MACE-MPA-0 (machine-learned potential) gives the (110) surface of Mn2FeGa in Fm-3m (4.1 Å film) a γ_surf of 1.74 J m-2.
DFT-HSE06 predicts that Ni6Cu4AlGa in C2/m has a density of electronic states g(E) within roughly 0.4 eV on either side of the Fermi level of 0.268 states/eV per atom.
DFT-r2SCAN predicts that a neutral Bi-on-Pt antisite (BiPt) (11-fold site) in Pt5SiBi in P4/mmm (simulation box of 28 atoms) has a max. displacement of host atoms of 0.343 Å.
TASK predicts that AlB5N6(100) surface in C2 (11.9-Å-thick slab) has a CBM depth below vacuum of 3.72 eV.
DFT (LDA) predicts that MgLaGa2Al(100) surface in I-4m2 (4.3-Å-thick slab) has a density of electronic states g(E) within roughly 0.2 eV on either side of the Fermi level of 0.642 states/eV per atom.
DFT-HSE06 gives Hf6Al2N(111) surface in Fm-3m (5.0-Å-thick slab) (remark: doubtful: it includes the strain energy of another functional's geometry) a γ_surf of 1.91 J m-2.
vdW-DF gives Mn substituting for Al in Ti2AlC MAX phase in P63/mmc (25% Mn) a density of electronic states g(E) within roughly 0.4 eV on either side of the Fermi level of 0.521 states/eV per atom, a spin polarization around the Fermi energy of 1.09 %, a net spin magnetic moment per cell of 2.762 Bohr magnetons and a largest local spin magnetic moment μ_spin of 3.260 Bohr magnetons.
DFT-PBEsol predicts that Ba2HoTaO6(100) surface in I4/m (5.9-Å-thick slab) has a calculated energy band gap of 0.64 eV.
DFT-PBEsol predicts that BaAuPb6 in P4/mmm has a V/N of 32.5 A^3/atom.
DFT-r2SCAN gives Ba3Zn2P4 in C2/m an a-axis length of 16.58 Å, a lattice parameter b of 4.374 Å and a c lattice constant of 7.039 Å.
DFT-r2SCAN gives a (010)-oriented slab of Ni2SnSb (film thickness ~10 Å, plane indexed on the ordered lattice) a density of electronic states g(E) within roughly 0.2 eV on either side of the Fermi level of 0.558 states/eV per atom.
DFT-r2SCAN gives In substituting for Hg (4-fold site) in Cs5Hg19 in I4/m (1 in 19) an a-axis length of 11.99 Å, a c lattice constant of 11.21 Å, a mean dopant–neighbour distance over the 4 closest atoms of 2.936 Å and a change in average atomic volume of 0.244 %.
PBEsol+DMFT predicts that Au incorporated on the Fe sublattice (AuFe) in Cu3FeS4 in I-42m (1-in-4 replacement) has a maximum dynamically screened moment of a d shell in the paramagnetic state of 2.233 Bohr magnetons and a largest instantaneous d-shell magnetic moment of 2.670 Bohr magnetons.
PET-OMat-S (machine-learned potential) predicts that ScHfAu4 in C2/m has a wavenumber of the lowest-lying optical phonon at the Brillouin zone centre (negative if imaginary) of 72.40 cm-1.
DFT-PBEsol gives V2W6CN7 in P3m1 a formation energy of -0.60 eV/atom.
DFT-r2SCAN gives Ti5NbAl6(001) surface in Immm (5.9-Å-thick slab) a density of electronic states g(E) within roughly 0.2 eV on either side of the Fermi level of 0.998 states/eV per atom.